DFT results

boron at the (21-31) twin interface in hexagonal close-packed ruthenium, solute concentration per unit boundary area: 1.07 nm⁻² by DFT-PBEsol (remark: the same calculation in r2SCAN missed its lab check) → segregation energy at the most favorable segregation site, referenced to the lowest-energy bulk Ru site (negative means segregation is favorable) -2.46 eV
amorphous SiO2 with 4.1 OH/nm², reaction [C7H17NO2Si]H* + Hf(NMe2)4 → [C7H17NO2Si]Hf(NMe2)3* + HNMe2 (Hf(NMe2)4 = tetrakis(dimethylamido)hafnium) at a full inhibitor layer of (3-aminopropyl)triethoxysilane (bound by APTES + H* → SiC7H18NO2* + C2H6O; 1.4 per nm²), less one molecule per cell,, surface cell area 1.45 nm² by optB88-vdW//r2SCAN+rVV10 (remark: not checked against measurements; one patch of a glass that a learned potential made; other bonds change too; the slab has a lower form) → reaction energy before product desorption, relative to the separated reactants -1.14 eV, net reaction energy with reactants and products at infinite separation -0.33 eV
the reaction CH2OH* → HCHO* + H* on Si/Ti-terminated C54-TiSi2(131) (axes a < b < c) by r2SCAN+rVV10//rev-vdW-DF2 (remark: the same calculation in rev-vdW-DF2 missed its lab check) → barrier height from the adsorbed reactant to the transition state 0.55 eV
RuCpEt(CO)2 adsorbed on bare W(110), associative (non-dissociative) adsorption at 0.88 nm⁻² by r2SCAN+rVV10 → distortion energy of the surface on adsorption 0.79 eV, distortion energy of the adsorbate, E_dist,ads 4.99 eV, interaction energy (E_int) of the distorted fragments, adsorbate and surface -10.29 eV, nonlocal correlation contribution to the adsorption energy (dispersion) -1.14 eV
cubic Dy2O3, B atom occupying a Dy lattice site, lattice site of multiplicity 8 and Wyckoff letter a, bonded to 6 O, bond lengths averaging 2.28 Å by r2SCAN with HSE06 band edges + a polaron self-interaction correction (remark: such peaks were too low in GaN) → vertical emission energy for radiative electron capture by the +1 state 3.04 eV
gas-phase dissociative ionization e⁻ + CMe4 → tBu + CH3⁺ + 2 e⁻, parent molecule: neopentane by PBE0-D3(BJ)//ωB97X-D3(BJ) → thermodynamic energy threshold E_thr at 0 K 13.46 eV
amorphous Si2N2O (1.7 NH2/nm², 3.4 OH/nm², 3.4 NH/nm²), reaction O-H* + PH3 → O-PH2* + H2, surface cell area 1.18 nm² by HSE06-D3(BJ)//r2SCAN+rVV10 (remark: r2SCAN+rVV10 missed its lab check on barriers; its edge-sharing tetrahedra may be unusually reactive; one patch of a glass that a learned potential made; the slab has a lower form) → reaction barrier from the adsorbed state 2.73 eV, transition-state level, with the zero of energy at the separated reactants 2.32 eV
cleavage of the Ga–N bond by aqueous OH⁻ in the GaCl2(H2O)-NH2 cluster model of GaN, 3 additional explicit water molecules, 1 M etchant, hydrolysis by ωB97M-V/SMD//B3LYP-D4 (remark: this method missed its lab check; includes the metal's uptake of water; the metal may hold too few waters) → ΔG of the reactant complex vs. separated reactants (25 °C) -31.3 kJ mol⁻¹, ΔG‡ (Ga–N cleavage, 25 °C, vs. separated reactants) -5.5 kJ mol⁻¹, Gibbs free energy of the product complex relative to the separated reactants at 25 °C -20.7 kJ mol⁻¹
the reaction AlH(CH3)2Cl* → AlH(CH3)Cl* + CH3* on Al-terminated γ-TiAl(110) by r2SCAN+rVV10//rev-vdW-DF2 (remark: the same calculation in rev-vdW-DF2 missed its lab check; a bond is so stretched that an adsorbate may be little more than its pieces; a lower path, on which other bonds change too, may exist; the slab's lower magnetic state isn't used; further bonds break past the saddle) → barrier height from the adsorbed reactant to the transition state 0.38 eV
a shorted capacitor of polar (Pca21) Hf0.5Zr0.5O2 (001) between W(110) electrodes, 8 cation planes thick, ordered alloy, bcc W strained to fit the film, abrupt single-domain model, polarization counted from cubic fluorite, with 1/2 H added for each outermost cation at its top interface, polarized away from the top interface by LDA on r2SCAN+rVV10 geometries (remark: not checked against measurements; includes any change in the interface's reconstruction) → energy change from the stoichiometric interface (relative to H2 at 0 K, uncorrected) -0.61 eV per H added
splitting of surface-bound SiCl into adsorbed chlorine and silicon atoms on Rh(211) by rev-vdW-DF2 (remark: this method missed its lab check) → barrier height from the adsorbed reactant to the transition state 0.48 eV
the gas-phase dissociative ionization e⁻ + Ta(iPr)F4 → Ta(iPr)F3⁺ (rearranged) + F + 2 e⁻ by B2GP-PLYP-D3(BJ)//ωB97X-D3(BJ) (remark: not checked against measurements) → thermodynamic energy threshold E_thr at 0 K 12.73 eV